{"formula": "trigonal Au6Ca2Sb (10-10) surface", "sg": "P-3m1", "case": "thickness t = 22.0 Å", "xc": "DFT (r2SCAN)", "mean distance to the nearest neighbour [Å]": 2.828, "distance between the film's outermost nuclei [Å]": 20.62, "shortest distance between two atoms [Å]": 2.658}
{"formula": "monoclinic Cu3NiCo", "sg": "Cm", "xc": "DFT (PBEsol)", "density of states within about 0.4 eV of the Fermi level [states/eV per atom]": 0.857, "spin polarisation near the Fermi level [%]": -37.45, "shear modulus (Hill average) [GPa]": 78.79, "Young's modulus (Hill average) [GPa]": 208.2, "largest spin moment on one atom [μB]": 1.548, "Poisson's ratio (Hill average)": 0.321}
{"formula": "tetragonal Heusler CoRh2Sb (100) surface", "case": "thickness t = 5.9 Å", "xc": "DFT-LDA", "remark": "doubtful: it includes the strain energy of another functional's geometry", "surface energy [J/m2]": 2.13}
{"formula": "cubic BiHg4Ba4K4Sb3", "sg": "P-43m", "xc": "DFT (PBEsol)", "energy of formation [eV/atom]": -0.66}
{"formula": "cubic Sn2Ir", "sg": "Fm-3m", "case": "Ni dopant on a Sn site, 1 of 16 replaced", "xc": "HSEsol", "density of states within about 0.4 eV of the Fermi level [states/eV per atom]": 0.412}
{"formula": "rhombohedral Al8PAs7", "sg": "R3", "case": "neutral interstitial P, supercell size: 64 atoms", "xc": "DFT-LDA", "remark": "doubtful", "net spin moment of the cell [μB]": 0.004, "largest spin moment on one atom [μB]": 0.001}
{"formula": "rhombohedral AlLuY2O6", "sg": "R-3", "case": "neutral missing Y atom, 30-atom supercell, elemental reference states", "xc": "SevenNet-l3i5 (machine-learned potential)", "defect formation energy [eV]": 11.29}
{"formula": "rhombohedral Al2B5N5As2", "sg": "R3m", "case": "P dopant on a N site (site 4 of 5), 5% P-doped", "xc": "mBEEF", "density of states within about 0.4 eV of the Fermi level [states/eV per atom]": 0.071}